{"formula": "Ga₄P₃N", "sg": "P4̄3m, No. 215", "case": "selenium-for-nitrogen substitution, site fraction 1/4", "xc": "PBEsol", "density of states within about 0.4 eV of the Fermi level [states/eV per atom]": 0.084}
{"formula": "VS2", "sg": "P-3m1", "case": "sheet, 2 layers", "xc": "PBE+D3(BJ)", "mean distance to the nearest neighbour [Å]": 2.332, "height between the outermost atoms [Å]": 8.604, "mean spacing of the layers [Å]": 5.644}
{"formula": "CsK₂GaCl₆", "sg": "Fm3̄m, No. 225", "xc": "PBE+D4", "remark": "doubtful: it includes the strain energy of another functional's geometry", "energy of formation [eV per atom]": -1.63}
{"formula": "PdNiSi₂", "sg": "P2₁/m, No. 11", "case": "(0 0 1)-oriented surface, 11.7 Å thick film", "xc": "LDA", "remark": "doubtful: it includes the strain energy of another functional's geometry", "surface energy [J/m²]": 2.16}
{"formula": "TiNbCo₄", "sg": "F4̄3m, No. 216", "case": "neutral missing titanium atom, cell size N_atoms = 24", "xc": "r2SCAN", "density of states within about 0.4 eV of the Fermi level [states/eV per atom]": 1.207, "spin polarisation near the Fermi level [%]": -14.61, "largest spin moment on one atom [μB]": 1.675}
{"formula": "rock salt NbC", "case": "tantalum-for-niobium substitution, site fraction 1/16", "xc": "r2SCAN", "lattice constant a [Å]": 4.480, "mean distance from the doped site to its 6 nearest neighbours [Å]": 2.226, "change in volume per atom [%]": -0.049}
{"formula": "GaAlN2", "sg": "Pmc21", "case": "(010) surface, 5.5 Å film", "xc": "PBEsol", "remark": "doubtful: it includes the strain energy of another functional's geometry", "surface energy [J/m²]": 1.78}
{"formula": "InN", "case": "(101̄0)-oriented surface, 6.1 Å thick film", "xc": "PBE", "remark": "doubtful: it includes the strain energy of another functional's geometry", "surface energy [J/m²]": 1.18}